Compound; Case; Method; Remark; Result
tetragonal (P42/nmc) ZrO2 co-doped with 12.5 at.% Y and 6.25 at.% Mo (cation basis); stress-free, one quasi-random Zr26Y4Mo2O64 cell; DFT (PBEsol); not checked against measurements; calculated band gap (counting any defect levels) 2.36 eV
3-layer stack of MoSi2N4 in AbBcBbA BcCaCcB CbBaBbC stacking; sites lettered from the bottom, anions in capitals; optB86b-vdW; not checked against measurements; calculated band gap 1.60 eV